MoReTe₄ [P6̄m2, #187], under an applied pressure of 4 GPa | r2SCAN+rVV10 | volume strain εV: -8.441 %